Formula	Symmetry	Case	Theory	Remark	Result
monoclinic ZnGaInO$_4$	P2/m, No. 10	$\mathrm{Ga_{Zn}}$-$\mathrm{Zn_{Ga}}$ pair, cation-ordered structure, lowest-energy configuration for each charge state	HSE06 hybrid DFT	the supercell may bias an open shell's anisotropy; not checked against measurements	lowest of the three principal elastic dipole components, charge +1, Fermi level pinned to the VBM (positive = lattice dilation) 0.5 eV; intermediate principal value of the elastic dipole tensor (positive = expansive) for charge state +1, Fermi level at the VBM 1.6 eV; largest eigenvalue of the defect force-dipole tensor at charge +1, with the Fermi level at the valence band edge (positive when the defect expands the lattice) 8.2 eV
reactant complex of the gas-phase abstraction Ir(EtCp)(cod) + OH → Ir(cyclo[CH2CH2CHCHCH2CHCHCH])(EtCp) + H2O	-	doublet; cod: 1,5-cyclooctadiene	ωB97M-V//ωB97X-D3(BJ)	not checked against measurements	H(298 K) − ΣH(free reactants, 298 K) -55.8 kJ/mol
MgCp2 adsorbed on Si(100)-(2×1), with one NH2 and one H on each dimer, and every NH2 on the same side of the row	-	associative (non-dissociative) adsorption at 0.85 nm⁻²	r2SCAN+rVV10	partly dissociated, with a bond stretched by over 18%	sum of the net atomic Bader charges over the adsorbate 0.06 e; VL shift upon adsorption 1.00 eV
gaseous IrF5⁺	-	quartet, cation of: iridium pentafluoride	r2SCAN-D4//ωB97X-D3(BJ)	the doublet is spin-contaminated, so the true gap may differ much	doublet–quartet electronic energy gap (E$_D$ − E$_Q$) 0.41 eV
tetragonal TiAl$_3$	I4/mmm, No. 139	(211) face, outer planes as cut: Al/Al/Ti/Al at depths of 0.0/0.4/0.8/1.3 Å, axes: 3.8 × 3.8 × 8.6 Å	RPBE//rev-vdW-DF2	not checked against measurements; the surface reconstructs far from this termination	surface energy per unit area (at mid-range chemical potentials) 1.74 J m⁻²
HF-adsorbed hydroxylated hexagonal La$_2$O$_3$(0001) (3.3 HF nm⁻², rearranged OH termination)	-	lateral cell area of 1.20 nm²	r2SCAN+rVV10	a rebuilt layer, which a real surface needn't reach	mean Bader charge per added fluorine atom bonded to 2 La -0.83 e; mean F-La bond distance for added F coordinated to 2 La 2.470 Å
F-covered TiN(100) at a coverage of 11.2 F atoms/nm², starting from the clean surface	-	lateral cell area of 0.71 nm²	r2SCAN+rVV10	the slab may be too thin	mean Bader charge per added fluorine atom bonded to 1 Ti -0.56 e; mean F-Ti bond distance for added F coordinated to 1 Ti 1.737 Å
RuH$_2$(PF$_3$)$_3$* → RuH$_2$(PF$_3$)$_2$* + PF$_3$* on Ru(0001)	-	-	optB88-vdW//rev-vdW-DF2	the same calculation in rev-vdW-DF2 missed its lab check; an earlier saddle may be higher	E$_a$ from the adsorbed reactant 0.12 eV
cubic ZnTe	F$\bar{4}$3m, No. 216	(111) ISF, 2% in-plane biaxial compression, periodic images 50 Å apart	r2SCAN meta-GGA	not checked against measurements; a shift away from the gap comes only from the repetition	theoretical bandgap narrowing 0.002 eV; valence band maximum relative to that of the perfect crystal 0.008 eV; conduction-band-edge shift with respect to the defect-free crystal, ΔE$_{CBM}$ 0.006 eV
adsorbed Al(CH$_3$)ClI on the Al-terminated γ-TiAl(110) surface	-	-	rev-vdW-DF2	some starts fell apart, so it may be short-lived	Al-Cl bond length of the adsorbed species 2.42 Å; Al-I bond length of the adsorbed species 2.91 Å
C on O's site in a stack of amorphous SiO$_2$ between W(110) electrodes with 1.8 more O per nm²	-	1.2 Å from the outermost atomic plane of the electrode at interface 1, coordinated by 1 Si and 2 W, 8.8×10¹³ cm⁻²	DFT (PBEsol)	one site in one model	number of electrons transferred from the defect to the electrode (Bader) -0.42; Bader charge of the C atom -1.76 e
a 4-atom Ru cluster on bare β-Si3N4(0001)	-	unreacted with the surface	DFT (PBEsol)	the same calculation in r2SCAN+rVV10 missed its lab check; the surface is metastable, as it has a lower form	energy of the heaped or upright form less the flat-lying form 0.71 eV
V_O with added S near the a-Al$_2$O$_3$/a-In$_3$GaZn$_2$O$_8$ interface	-	0.4 Å into the a-In$_3$GaZn$_2$O$_8$ from interface 1	HISS	one site in one model; a metastable level in HSE06; the passivant doesn't stay bonded at the defect; includes a wider rearrangement of the stack; the same calculation in HSE06 missed its lab check	thermodynamic transition level ε(+3/+2) relative to the valence band maximum of amorphous In$_3$GaZn$_2$O$_8$ 1.37 eV
beryllium-doped tetragonal Hf$_{0.5}$Zr$_{0.5}$O$_2$ (space group P42/nmc) with Be on 3.12% of its cation sites and compensating vacancies on 1.56% of its O sites	-	epitaxial constraint: polar phase (111), biaxial strain 0%, orientation of lowest energy for this phase, 1 SQS, Zr$_{16}$Hf$_{15}$BeO$_{63}$	DFT (PBEsol)	not checked against measurements; the tetragonal cell is distorted, and is tetragonal only on average	theoretical electronic band gap (counting any defect levels) 4.03 eV
interstitial Ni inside the layer in free-standing monolayer 2H-WSe2	-	-	HSE06 hybrid DFT	the same atoms are lower as another defect; not checked against measurements	binding energy of the free neutral atom to the sheet (positive if bound) 0.94 eV
subsurface interstitial F under the Si-terminated CoSi2(111) surface	-	2.0 F atoms/nm², most stable site 2.58 to 5.16 Å deep	BEEF-vdW on rescaled rev-vdW-DF2 geometries	the same calculation in rev-vdW-DF2 missed its lab check on pure metals; the thin clean slab is slightly more stable with its upper planes slid	formation energy of absorbed fluorine from HF(g) with ½ H$_2$(g) as byproduct (negative means exothermic) 2.71 eV; ΔE vs. F(ads) 3.89 eV
exchange reaction TiI4(g) + AlCl3(g) → TiClI3(g) + AlCl2I(g)	-	-	CCSD(T)//ωB97X-D3(BJ)	not checked against measurements	enthalpy of reaction at 298 K 9.1 kJ/mol
orthorhombic TiSi$_2$	Cmcm, No. 63	V_Si–F complex, symmetry-distinct Si site of lowest energy, 3 F–Ti and 3 F–Si contacts, vacancy creation included, F via conversion of HF to H$_2$, elemental Si reservoir	RPBE on rescaled r2SCAN geometries	not checked against measurements	energy of solution ΔE$_{sol}$ (ZPE not included) 1.86 eV; energy of dissolution (r2SCAN ZPVE included) 1.81 eV
amorphous Al2O3 with 7.2 F per nm²	-	Cl atom (bonded to Ta, and to Al of the surface; Cl-Ta 2.62 Å, Cl-surface Al 2.19 Å) of intact adsorbed TaCl5, coverage 0.90 per nm²	HSE06 ΔSCF on r2SCAN+rVV10 geometries	not checked against measurements; one small patch, and a learned potential made the glass; the surface is metastable, as it has a lower form; a bond of the surface opens	Cl 2p3/2 binding energy shift vs. Ta-bonded Cl in gaseous TaCl$_5$ (Cl–Ta bond length 2.27 Å) -0.19 eV
alpha-quartz SiO$_2$	-	$\mathrm{H_{i}}$-$\mathrm{H_{i}}$ pair, ground-state configuration in each charge state	DD-r2SCAN	not checked against measurements	lowest principal value of the force dipole tensor at defect charge q = 0 (positive when it dilates the crystal) 1.3 eV; middle principal value of the elastic dipole tensor P$_{ij}$ at q = 0 (positive = expands the crystal) 4.3 eV; largest principal value of the elastic dipole tensor in charge state 0 (positive for lattice expansion) 5.2 eV
AlN(0001), with NH2 on three in four of the top Al atoms and NH3 on the rest	-	reaction Mo(cht)(CO)3 → Mo(cht)(CO)2* + CO (Mo(cht)(CO)3 = tricarbonyl(cycloheptatriene)molybdenum), 1.00 nm² cell, gas at 10 Pa	transition-state theory on HSE06-D3(BJ)//r2SCAN+rVV10	r2SCAN+rVV10 missed its lab check on sticking probabilities; the polar slab has an unscreened field	common logarithm of the net per-site reaction rate in s⁻¹ at 150 °C, competition from other reactions ignored -13.9; common logarithm of the net per-site reaction rate in s⁻¹ at 250 °C, competition from other reactions ignored -11.4; common logarithm of the net per-site reaction rate in s⁻¹ at 350 °C, competition from other reactions ignored -9.8; common logarithm of the net per-site reaction rate in s⁻¹ at 450 °C, competition from other reactions ignored -8.5
wurtzite BeO	P6$_3$mc, No. 186	point defect $\mathrm{Co_{i}}$	r2SCAN with HSE06 band edges	a lower state may be missing; the guest may have taken a host atom's site; less sure for a partly filled d or f shell; an unsure finite-size correction; the host's gap may be too narrow	(3+/2+) level relative to the valence band maximum 1.80 eV; (3+/2+) level's depth below the conduction band minimum 7.77 eV
conversion of adsorbed CH$_3$CH and adsorbed oxygen into adsorbed CH$_2$CH and adsorbed OH on Ir(211)	-	-	harmonic transition-state theory on optB88-vdW//rev-vdW-DF2	the same calculation in rev-vdW-DF2 missed its lab check on barriers	200 °C forward rate constant per site at unit coverages, log10(k/s⁻¹) -4.0; 300 °C forward rate constant per site at unit coverages, log10(k/s⁻¹) -1.1; 400 °C forward rate constant per site at unit coverages, log10(k/s⁻¹) 1.0; log₁₀(k_−1/s⁻¹), reverse step, per site with θ = 1 for each reacting adsorbate, T = 300 °C -2.4
a-In–Ga–Zn–O with cation ratio In:Ga:Zn = 3:1:1	-	O atom (bonded to 2 In, 1 Ga and 1 Zn; 3.64 Å from the defect) at an O vacancy (charge +2; the missing O was bonded to 2 In, 1 Ga and 1 Zn; nearest metals Zn at 2.1 Å, In at 2.5 Å, In at 2.5 Å, Ga at 2.7 Å and In at 3.5 Å)	LAK on r2SCAN geometries	such values missed their lab check; a learned potential made the glass; includes a lasting rearrangement of the glass	C_Q(¹⁷O) -2.87 MHz
gaseous HfCp2(NEt2)2	-	-	PBE0-D3(BJ)	-	dipole moment of the molecule, μ 0.49 D; energy of the highest-lying occupied molecular orbital -5.27 eV; theoretical energy difference between the LUMO and the HOMO 4.96 eV; vibrational zero-point energy 1175.4 kJ/mol; entropy at 298 K and standard pressure 665 J/(mol K); harmonic wavenumber of the strongest infrared band 818 cm⁻¹
substitutional nitrogen impurity (N_O) in amorphous In$_2$O$_3$	-	In–O bond distances of 2.09, 2.10 and 2.17 Å at this oxygen site before the defect is introduced	HISS	a learned potential made the glass; not checked against measurements, and a related check on crystals missed; a single hole may be bound too weakly; one site in one model	correlation energy U 1.90 eV
the reaction CHCHCCH* → CHCHC* + CH* on Rh(211)	-	-	harmonic transition-state theory on rev-vdW-DF2	this method missed its lab check on barriers	log10 k$_f$(200 °C) in s⁻¹ 6.2; log10 k$_f$(300 °C) in s⁻¹ 7.3; log10 k$_f$(400 °C) in s⁻¹ 8.2; log₁₀(k_−1/s⁻¹), reverse step, per site with θ = 1 for each reacting adsorbate, T = 300 °C 1.8
orthorhombic HfO$_2$	Pca2$_1$, No. 29	point defect $\mathrm{O_{i}}$, charge +1, spin 1/2, about C1 symmetry, nucleus: O with 4 Hf at 2.13 to 2.30 Å, 2.54 Å from the atom with the most spin	PBEsol on HSE06 geometries	this charge is never the stable one; the electron may be partly the host's own	isotropic ¹⁷O HFCC -3.37 MHz; A$_{dip}$(¹⁷O) (A∥ = A$_{iso}$ + 2A_dip) -3.54 MHz; ¹⁷O NQCC -1.18 MHz; integrated spin magnetization in the atom's Voronoi volume 0.020 electrons
gas-phase dissociative ionization e⁻ + GeHMe2Cl → GeMe2Cl⁺ + H + 2 e⁻	-	-	B2GP-PLYP-D3(BJ)//ωB97X-D3(BJ)	not checked against measurements	thermodynamic threshold (T = 0 K) 10.36 eV
Sn at the Σ3 [1$\bar{1}$0] symmetric tilt grain boundary with (111) boundary plane in bcc Mo	-	solute in place of Mo, solute density per area 5.82 nm⁻²	PBEsol + Landauer transport	the same calculation in r2SCAN missed its lab check on pure metals' clean boundaries; may not be converged	segregation-induced change in GB specific resistance 1.02 fΩ m²; AR 1.79 fΩ m²; 1 − T̄ (T̄ = mean electron transmission probability) 69.1 %; conductance per area from the Landauer formula 0.3858 ×10¹⁵ S/m²
reactant-side complex in the gas-phase protolytic ligand exchange NbCl5 + (CH3)2NNH2 → Nb(CH3N(CH3)NH)Cl4 + HCl	-	singlet	PW6B95-D3(BJ)//ωB97X-D3(BJ)	not checked against measurements	H(298 K) − ΣH(free reactants, 298 K) -103.3 kJ/mol
surface reaction ScBr$_3$* + AlH$_2$* ⟶ AlH$_2$Br* + ScBr$_2$* on the Al/Sc-terminated Al$_3$Sc(111) slab	-	-	r2SCAN+rVV10//rev-vdW-DF2	this method puts whole depositions too far uphill	ΔE$_r$ (each adsorbed species calculated separately) 1.07 eV